{"compound": "La4Al3O10", "space_group": "I4/mmm", "method": "MACE-MPA-0 (machine-learned potential)", "formation energy [eV per atom]": -3.42}
{"compound": "α-CTa2", "space_group": "P-3m1", "system": "(11-20) surface, 6.2 Å film", "method": "PBEsol", "DOS within ~0.2 eV of E_F [states/eV per atom]": 0.973}
{"compound": "SrHg3", "space_group": "P6_3/mmc", "method": "v2-sregTM", "DOS within ~0.2 eV of E_F [states/eV per atom]": 0.499}
{"compound": "CaYRhGa(0 1 0) surface", "space_group": "Amm2", "system": "4.0 Å thick film", "method": "BEEF-vdW", "electron work function [eV]": 2.92}